Computed values

Rh4RuSi5 in #65 by DFT-r2SCAN -> calculated band gap 0.00 eV
LaRbSe2 in #166 by sX-LDA -> calculated band gap 2.51 eV